crystal  case  method  remark  result
gaseous GaMe3(PH3)  name: trimethyl(phosphine)gallium  PBE0-D3(BJ)//ωB97X-D3(BJ)  not checked against measurements; the ion is at best metastable; a dipole-bound anion wouldn't show in this basis  adiabatic electron affinity -0.11 eV
gaseous AlF3(NHMe2)  name: (dimethylamine)trifluoroaluminium  r2SCAN-D4//ωB97X-D3(BJ)  not checked against measurements; the ion is at best metastable; a dipole-bound anion wouldn't show in this basis  electron affinity (adiabatic, anion in loosely held pieces) -0.54 eV
gaseous ZrCpBr  name: bromo(cyclopentadienyl)zirconium  PBE0-D3(BJ)//ωB97X-D3(BJ)  not checked against measurements; a ground state's spin is unsure  adiabatic electron affinity 0.91 eV; anion VDE 0.95 eV
gaseous CF3CH2OH  name: 2,2,2-trifluoroethanol  CCSD(T)//ωB97X-D3(BJ)  not checked against measurements; the ion is at best metastable  electron affinity (adiabatic, anion in loosely held pieces) -0.30 eV; vertical electron detachment energy of the weakly bound anionic fragment complex 4.79 eV
gaseous IrI  name: iridium monoiodide  r2SCAN-D4//ωB97X-D3(BJ)  not checked against measurements; a ground state's spin is unsure  adiabatic electron affinity 2.04 eV
gaseous SeOF3  name: trifluorooxoselenium  PBE0-D3(BJ)//ωB97X-D3(BJ)  this method's mean absolute error is over its lab check's limit  adiabatic electron affinity 4.95 eV
gaseous benzotriazole  -  ωB97M-V//ωB97X-D3(BJ)  more diffuse functions might bind the anion more; the ion is at best metastable; a dipole-bound anion wouldn't show in this basis  adiabatic electron affinity -0.13 eV
gaseous CrH  name: chromium monohydride  ωB97M-V//ωB97X-D3(BJ)  not checked against measurements; a ground state's spin is unsure; spin-contaminated  adiabatic electron affinity 0.46 eV; anion VDE 0.48 eV
gaseous SeH(SiMe3)  name: hydrido(trimethylsilyl)selenium  PBE0-D3(BJ)//ωB97X-D3(BJ)  not checked against measurements; the ion is at best metastable  electron affinity (adiabatic, anion in loosely held pieces) -0.50 eV; vertical electron detachment energy of the weakly bound anionic fragment complex 1.68 eV
gaseous RuClBr3  name: tribromochlororuthenium  CCSD(T)//ωB97X-D3(BJ)  not checked against measurements; a ground state's spin is unsure  adiabatic electron affinity 4.02 eV; anion VDE 4.51 eV
gaseous GeMe3(NCO)  name: (isocyanato)trimethylgermane  PBE0-D3(BJ)//ωB97X-D3(BJ)  not checked against measurements; the ion is at best metastable; a dipole-bound anion wouldn't show in this basis  adiabatic electron affinity -0.69 eV
gaseous Hf(SiMe3)(OMe)3  name: trimethoxo(trimethylsilyl)hafnium  B2GP-PLYP-D3(BJ)//ωB97X-D3(BJ)  not checked against measurements; the ion is at best metastable; a dipole-bound anion wouldn't show in this basis  adiabatic electron affinity -0.46 eV